Q: What does WC give for antimony substituting for tungsten (Sb_W) in calcium tungsten oxide CaWO₄ (space group C2/c) (1 in 4)?
A: The net spin moment of the cell is 1 μB and the largest spin moment on one atom is 0.123 μB.

Q: What does WC give for a neutral aluminum-site vacancy (V_Al) (next to 4 As) in InAlPAs (space group Pmm2) (32-atom cell) (remark: doubtful)?
A: The net spin moment of the cell is 1.073 μB.

Task: estimate the BEEF-vdW result for sodium substituting for rubidium (Na_Rb) in rubidium manganese selenide Rb₂MnSe₂ (space group Ibam) (1 in 12) (remark: not the ground state).
Answer: net spin moment of the cell 30 μB and largest spin moment on one atom 4.285 μB

Q: What does r2SCAN+D3(BJ)-ATM give for chlorine substituting for oxygen (Cl_O) (site 1 of 3) in IrS₂O₈ (space group C2/m) (1 in 24)?
A: The net spin moment of the cell is 2 μB and the largest spin moment on one atom is 0.472 μB.

Task: estimate the r2SCAN meta-GGA result for iron substituting for manganese (Fe_Mn) in manganese bismuth sulfide MnBi₂S₄ (space group I4₁/amd) (1 in 4).
Answer: net spin moment of the cell 1 μB and largest spin moment on one atom 4.341 μB

Q: What does rSCAN give for a neutral hydrogen self-interstitial (Hᵢ) in Cs₃H₂Br (space group P3̄m1) (24-atom cell)?
A: The net spin moment of the cell is 1 μB and the largest spin moment on one atom is 0.016 μB.

Task: estimate the rVV10 result for bismuth substituting for selenium (Bi_Se) (next to 3 Zr) in HfZrS₂Se₂ (space group P2/m) (1 in 8) (remark: doubtful).
Answer: net spin moment of the cell 0.109 μB and largest spin moment on one atom 0.034 μB

Q: What does r2SCAN meta-GGA give for magnesium substituting for copper (Mg_Cu) in Cu₃NbS₃Se (space group R3m) (1 in 12)?
A: The net spin moment of the cell is 1 μB and the largest spin moment on one atom is 0.286 μB.

Task: estimate the DFT (PBEsol) result for a neutral antimony-site vacancy (V_Sb) in rubidium potassium silver antimonide Rb₃K₂AgSb₂ (space group R3̄m) (32-atom cell) (remark: doubtful).
Answer: net spin moment of the cell 0.500 μB and largest spin moment on one atom 0.012 μB

Q: What does DFT (PBEsol) give for aluminum substituting for beryllium (Al_Be) in sodium beryllium phosphide NaBeP (space group P6̄m2) (12.5% Al) (remark: doubtful)?
A: The net spin moment of the cell is 0.333 μB and the largest spin moment on one atom is 0.019 μB.

Q: What does HSE03 give for niobium substituting for cobalt (Nb_Co) in CsCl-type CoSi (space group Pm3̄m) (12.5% Nb) (remark: doubtful)?
A: The net spin moment of the cell is 5.182 μB and the largest spin moment on one atom is 1.160 μB.

Q: What does DFT (PBEsol) give for Hg substituting for Al in chalcopyrite AgAlS2 (space group I-42d) (1 in 8) (remark: doubtful: the moment doesn't fit the electron count, so bands are partly filled on this k-mesh)?
A: The net spin moment of the cell is 0.532 μB and the largest spin moment on one atom is 0.036 μB.